Task: estimate the DFT (r2SCAN) result for FeB2 in Pnma (temperature: 900, doping: 20).
Answer: conductivity effective mass at an electron concentration of 10²⁰ cm⁻³ and 900 K 2.26 m₀, complexity factor (n-type, 10²⁰ carriers/cm³, 900 K) 2.6, doping-optimized n-type power factor at 900 K for a 10 fs scattering time 66.6 μW/(cm K²), doping-optimised n-type power factor along the most favourable axis at 900 K for a 10 fs scattering time 79.0 μW/(cm K²), n-type PF_best/PF_worst at 900 K and the optimal doping for the best axis 1.5 and conductivity effective mass at a hole concentration of 10²⁰ cm⁻³ and 900 K 1.94 m₀